DFT results

We ran hybrid DFT (HSE06) on RuRhAl12 (Amm2) and found that its DOS within ~0.4 eV of EF is 0.253 states/eV per atom.
When the (11-20) surface of CuPbF6 (R-3) (10.8 Å film) is calculated with MS-PBEl, the largest atomic spin magnetic moment is 0.789 μB.